First-principles data

DFT-r2SCAN run on Gd2Pt (space group Pnma) finished: maximum on-site magnetic moment = 7.19 μB, saturation magnetic polarisation Js = 2.30 T, Fermi-level spin polarization magnitude = 15 %, energy advantage of parallel spin alignment over the best alternative arrangement = 5 meV per magnetic atom
DFT-HSE06 run on Sr4AsCl5 (space group Immm, orthorhombic) finished: calculated bandgap energy = 2.49 eV
DFT-PBEsol run on Tb2Ni3Be3 (space group Amm2, orthorhombic) (remark: 4f moments left out) finished: magnetic moment = 0.00 μ_B/atom
DFT-r2SCAN run on NdNiSb2 (space group P4/nmm, tetragonal) (remark: 4f moments left out) finished: magnetic moment = 0.00 μ_B/atom
an independent-particle absorption spectrum (r2SCAN+rVV10, shifted to HSE06's gap) run on CsCdPO4 (space group P63), gap: HSE06, wavelength: 589, thickness: 500 finished: Abbe's number = 57.0
DFT-r2SCAN run on Pd4As3Se5 (space group R3) finished: calculated bandgap energy = 0.00 eV
DFT-r2SCAN run on Ba5Nb2O10 (space group C2221, orthorhombic) finished: atomic volume = 17.2 Å³/atom
DFT-PBE run on LiLa3 (space group Pm-3m, cubic) finished: formation energy per atom = 0.14 eV/atom
DFT-HSE06 run on CsAuH2 (space group P4/mmm, tetragonal) finished: calculated smallest direct band-gap energy Eg,dir = 3.68 eV
LDA run on GaP(110) surface with an overlayer of platinum finished: n-type barrier height φBn = 1.55 eV, log10 of the midgap density of states = 14.79 per eV and cm², ideal work of separation = 5.70 J m-2 [measured: Pt on GaP: Schottky barrier for electrons 1.45 eV (300 K)]
DFT-PBE run on LiBaPtGe (space group P21/m, monoclinic) finished: formation energy per atom = -0.61 eV/atom
r2SCAN+U, scaled to measurement run on BaMg(CO3)2 (space group R-3c) finished: Eem(Mn²⁺) from r²SCAN+U = 1.90 eV
PET-MAD corrected by r2SCAN, by classical dynamics run on Cu2ZrGeS4 (space group C2/m, monoclinic), element: Cu, temperature: 600, vacancies: 0 (remark: an upper limit) finished: log₁₀ D*_Cu (600 K, perfect crystal, value or upper limit) = -6.17 log₁₀ of cm²/s, log₁₀ σ_Cu (ionic, 600 K, perfect crystal, MD with DFT-corrected potential, value or upper limit) = -1.48 S/cm
r2SCAN+rVV10 run on scheelite-type LiBiF4 finished: magnetic moment = 0.00 μ_B/atom
RPBE run on (001) HfNi2Si3 surface (space group I4/mmm, tetragonal) finished: energy of carbon adsorption with the revised Perdew–Burke–Ernzerhof (RPBE) functional = 1.96 eV, energy of oxygen adsorption with the revised Perdew–Burke–Ernzerhof (RPBE) functional = -0.97 eV
r2SCAN+rVV10 run on BaPb3 (space group Pm-3m, cubic) finished: formation energy per atom = -0.48 eV/atom [measured: BaPb3 (R-3m): formation enthalpy -176 kJ/mol]